Formula  Space group  Case  Functional  Remark  Result  experiment
VCrMoMn3  I4/mmm  -  DFT-PBEsol  -  net spin moment 0.09 μB/atom  -
scrutinyite-type stannic oxide  -  (110) surface, film thickness 7.3 Å  DFT (LDA)  -  conduction band minimum below the vacuum level 6.38 eV  SnO2 (P42/mnm): electron affinity 4.8 eV
Ir₄Rh₅Ni  P4/mmm  (110) surface, film thickness 3.8 Å  DFT-r2SCAN  -  net spin moment 0.49 μB/atom  -
Hf₂Pt₃Pd  -  thin film exposing the (110) face, with a thickness of about 7 Å  DFT-HSE06  -  calculated electronic band gap 0.00 eV  -
calcite-type aluminum orthoborate  -  Al-site Mn (Mn_Al), 1-in-8 replacement  DFT-PBEsol  -  calculated ε(lowest unoccupied) − ε(highest occupied) 0.000 eV  -
Na₁₆Ba₆N  Im3̄m  neutral vacant Na site (Va_Na) (6-fold site), 46 atoms per supercell, pure elements as reference  DFT-HSE06  doubtful: it includes the strain energy of another functional's geometry  formation enthalpy 0.49 eV  -
ScNbB₃  Cmcm  (001) surface, film thickness 6.2 Å  DFT-HSE06  -  workfunction 3.71 eV  -
VSnS₄  P2/c  ultrathin sheet, 1L nanosheet  DFT (LDA)  -  average DOS within approximately ±0.2 eV of the Fermi level 0.341 states/eV per atom; maximum local spin moment 0.940 μ_B  -